Calculated properties

At the r2SCAN level, Fe5Co2Al7 (C2/m) shows a net magnetization of 0.00 μB per atom.

According to r2SCAN, CoPd3 (P-6m2, no. 187) has a modulus of rigidity of 63 GPa and a modulus of elasticity of 168 GPa.

At the r2SCAN level, Li6Mg6GaAlP8 (F-43m, no. 216) (gap: own, wavelength: 1030, thickness: 500) shows a computed absorption onset offset E_onset − Eg of 0.10 eV, a computed Kane energy at the minimum direct band gap of 2.31 eV, a n at 1030 nm of 2.58 and a 1030 nm birefringence of 0.000.

At the AFQMC on cohesion (against r2SCAN+rVV10) level, In2AlAs3 (I-4m2, no. 119) shows a cohesive energy correction ΔE_coh from AFQMC of -0.11 eV/atom.

According to r2SCAN, V5Mn2Zn3 (Pmm2, no. 25) has a density ρ of 6.86 g/cm³, an energy above the convex hull of competing phases of 27 meV/atom and a density of states at the Fermi level of 0.55 per eV per atom.

At the HSE06 level, Ruddlesden–Popper Sr3V2O7 (I4/mmm) shows a computed Eg of 1.93 eV.

According to r2SCAN+rVV10, ScSbS3 (P21/m, no. 11) has a density ρ of 3.97 g/cm³, an energy above the convex hull of competing phases of 67 meV/atom and an atomisation energy per atom of 4.45 eV/atom.

According to r2SCAN+U, NiGe2O5 (P-1, no. 2) has a density ρ of 6.16 g/cm³ and an energy above the convex hull of competing phases of 57 meV/atom.

According to r2SCAN+rVV10, NiAu2As2 (P-1) has a density ρ of 12.03 g/cm³, an energy above the convex hull of competing phases of 34 meV/atom, an atomisation energy per atom of 3.88 eV/atom and a density of states at the Fermi level of 0.24 per eV per atom.

At the r2SCAN+U level, NiGaO3 (Ibca, no. 73) shows a density ρ of 6.02 g/cm³ and an energy above the convex hull of competing phases of 100 meV/atom.

At the HSEsol level, CsBPO4F (P213) shows an energy above the convex hull of competing phases of -48 meV/atom.

At the PBEsol level, FePd2Se2 (Ibam) shows a maximum local magnetic moment of 0.71 Bohr magnetons, a saturation magnetization of 0.00 T, a magnitude of the spin polarization at the Fermi level of 0.00 % and a min(E_non-FM) − EFM of -6 meV per magnetic atom.

At the r2SCAN+U level, Cu5FeGa4Rh2O13 (P-6m2, no. 187) shows a mean atomic volume of 11.2 Å^3/atom.

At the r2SCAN level, MnP-type NiGe shows a bulk modulus B of 149 GPa.

At the r2SCAN+U level, MgCd2FeSn2O8 (C2/m, no. 12) shows a density ρ of 6.19 g/cm³ and an energy above the convex hull of competing phases of 6 meV/atom.

At the r2SCAN level, MgZn3S4 (R3c, no. 161) shows a formation energy per atom of -0.94 eV/atom.

According to r2SCAN+rVV10, Bi2IrO7 (P-1, no. 2) has a mean atomic volume of 12.7 Å^3/atom.

According to r2SCAN+U, MnScO3 (Cc, no. 9) has a formation energy per atom of -2.93 eV/atom.

At the r2SCAN+rVV10 level, ZrMoO5 (P4/n) shows a density ρ of 4.41 g/cm³, an energy above the convex hull of competing phases of 88 meV/atom and an atomisation energy per atom of 6.49 eV/atom.

According to r2SCAN, Zn2SiO4 phase III has a modulus of rigidity of 38 GPa and a modulus of elasticity of 100 GPa.

At the r2SCAN+rVV10 level, Fe3NiPd4Al8 (Pm-3m) shows a net magnetization of 0.08 μB per atom.

At the r2SCAN level, ZnGa2S4 (Fd-3m) shows an electronic dielectric constant of 6.97, a lowest zone-center optical phonon frequency of 75 cm⁻¹ and a frequency of the highest optical mode at the Γ point (LO–TO splitting included) of 397 cm⁻¹.

At the HSE06 level, Cs2BaI4 (I-42d, no. 122) shows a computed lowest direct bandgap of 4.65 eV.

At the r2SCAN level, CdCr2SeS3 (Imm2, no. 44) shows a density ρ of 4.61 g/cm³, an energy above the convex hull of competing phases of 8 meV/atom and an atomisation energy per atom of 3.74 eV/atom.